First-principles data

| crystal | symmetry | system | method | result |
|---|---|---|---|---|
| Sc<sub>4</sub>In<sub>2</sub>AlN<sub>7</sub> | I4mm | - | MACE-MPA-0 (machine-learned potential) | heat of formation -1.15 eV atom⁻¹ |
| Cd<sub>2</sub>SnSe<sub>3</sub>S | Cm | [001] axis strained uniaxially by +1.2% | r2SCAN | hole effective mass m<sub>h</sub>* harmonically averaged over directions 0.446 m_0; E(ε) − E(0) 0.425 meV/atom; longitudinal stress in uniaxial tension (+) or compression (−) 0.451 GPa |
| BaF<sub>2</sub> | P4/nmm | [110] axis strained uniaxially by -0.5% | PET-OMat-S (machine-learned potential) | E(ε) − E(0) 0.048 meV/atom; longitudinal stress in uniaxial tension (+) or compression (−) -0.157 GPa |
| Co<sub>2</sub>Cu<sub>3</sub>In<sub>5</sub> | P3m1 | - | PET-OMat-S (machine-learned potential) | atomic volume 18.2 Å3/atom |
| Co3GaVSe8 | R3m | - | PET-OMat-S (machine-learned potential) | heat of formation -0.45 eV atom⁻¹ |
| Pb<sub>5</sub>S<sub>2</sub>SeTe<sub>2</sub> | I4mm | at 1.5 GPa | r2SCAN | ΔV/V -3.697 % |
| Mg<sub>3</sub>HgZn<sub>4</sub>Se<sub>8</sub> | P3m1 | under biaxial strain of -3% in the (0001) plane | BEEF-vdW | atomic volume 25.1 Å3/atom |
| tetragonal BaLuFe2O5 (barium lutetium iron oxide) | P4/mmm, no. 123 | - | HSE06 | total magnetic moment per atom 1.00 Bohr magnetons per atom |
| RbUO<sub>3</sub>Cl | P2<sub>1</sub>/m | [100] axis strained uniaxially by +3% | r2SCAN+SOC | E(ε) − E(0) 2.475 meV/atom; longitudinal stress in uniaxial tension (+) or compression (−) 1.219 GPa |
| CoB | I4<sub>1</sub>/amd | - | PBEsol | density of states within about 0.2 eV of the Fermi energy 0.713 states/eV per atom; VRH shear modulus G 147.2 GPa; E<sub>Hill</sub> 383.0 GPa; C11 439.4 GPa; C12 261.9 GPa; C13 231.1 GPa |
| MoFeIr<sub>2</sub> | P4/mmm | [001] axis strained uniaxially by +1.2% | PBEsol | computed VBM–CBM gap 0.00 eV |
| Bi<sub>3</sub>Se<sub>4</sub> | R-3m | under biaxial strain of -2% in the (0001) plane | r2SCAN+D3(BJ) | density of states within about 0.2 eV of the Fermi energy 0.408 states/eV per atom; E(ε) − E(0) 5.572 meV/atom; direction-averaged in-plane stress σ<sub>ip</sub> (positive for tension) -1.404 GPa |